Calculated properties

NiCuSb2 in P-3m1 by GGA-PBEsol -> formation energy from the elements -0.16 eV per atom
germanium carbide (GeC), neutral C-on-Ge antisite defect in a sheet, 32-atom supercell by GGA-PBE -> vertical height h between the lowest and highest atoms 0.000 Å, mean radial displacement of the defect's first coordination shell (positive outward) -0.367 Å, maximum host-atom displacement 0.367 Å
rock salt europium monoxide by r²SCAN -> magnetic moment 3.49 μB/atom [measured: saturation moment per atom 3.4 μB (ground state)]
Y2ScInN4 in I4/mmm, No. 139, neutral In vacancy defect, 32-atom supercell by GGA-PBE (remark: doubtful: the moment doesn't fit the electron count, so bands are partly filled on this k-mesh) -> net spin magnetization integrated over the cell 0.864 μB, largest on-site spin moment 0.152 μB
SnGeO4 in Cmmm, No. 65, neutral F interstitial, vs. pure elements, 24 atoms/cell by GGA-PBEsol (remark: doubtful: it includes the strain energy of another functional's geometry) -> formation enthalpy 1.22 eV
ScGaN2 in Pmn21, No. 31 by PET-OMat-S (machine-learned potential) -> mean atomic volume 13.1 Å3/atom
Pt2Si3 in P63/mmc, No. 194, neutral H interstitial, 30-atom host supercell, Pt-rich regime by GGA-PBEsol -> formation enthalpy 0.86 eV
Fe2Si in I4/mmm, (001) surface, 13.2 Å film by GGA-PBEsol -> magnetic moment 0.96 μB/atom